Calculated properties

GaAl3P4 (P-43m), As on Al's site, an ordered alloy by DD-RSH-CAM -> dNN(As–P) at q = +2 2.34 angstrom, As displacement from the ideal lattice site, charge state +2 0.01 angstrom